Task: estimate the PET-OMat-S (machine-learned potential) result for a boron-on-carbon substitution (BC) (site 2 of 3) in NbSi4C5 (#119) (1/25 substitution).
Answer: substitutional energy 1.54 eV